compound; space group; case; method; energy relative to the P-4m2 order with 33% unlike pairs [meV/atom]
Pu2SOF2; P-4m2, no. 115; P-4m2 configuration, 100% heteroatomic pairs; SevenNet-l3i5 (machine-learned potential); -80.08